First-principles data

We ran SOGGA on chromium incorporated on the molybdenum sublattice (Cr_Mo) in Ta3Mo2Rh (P4/mmm) (on 1 of 8 sublattice sites) and found that its N(E) within ~0.4 eV of EF is 0.659 states/eV per atom.
When Zr3Ti3V4Si6 (Amm2) is calculated with DFT-r2SCAN, the N(E) within ~0.4 eV of EF is 0.610 states/eV per atom.
When zinc incorporated on the copper sublattice (Zn_Cu) in Ca3Pt3Cu (Cmcm) (on 1 of 6 sublattice sites) is calculated with DFT-r2SCAN, the N(E) within ~0.4 eV of EF is 0.372 states/eV per atom.
We ran v2-sregTM on Mo2CuAl9 (P312) and found that its N(E) within ~0.4 eV of EF is 0.479 states/eV per atom.
When P substituting for C (site 2 of 2) in TiNbC (R3m) (1 in 8) is calculated with rev-vdW-DF2, the N(E) within ~0.4 eV of EF is 0.655 states/eV per atom.
When F substituting for S (site 4 of 4) in 6R-TaS2 (R3m) (1 in 16) is calculated with optB88-vdW, the N(E) within ~0.4 eV of EF is 0.548 states/eV per atom.
When gallium incorporated on the germanium sublattice (Ga_Ge) in ZrCuGe (I4/mmm) (10% Ga doping) is calculated with SCAN+rVV10, the N(E) within ~0.4 eV of EF is 0.366 states/eV per atom.
We ran DFT (LDA) on zirconium incorporated on the titanium sublattice (Zr_Ti) (14-fold site) in Ti6Ga2C (P-62m) (on 1 of 18 sublattice sites) and found that its N(E) within ~0.4 eV of EF is 0.965 states/eV per atom.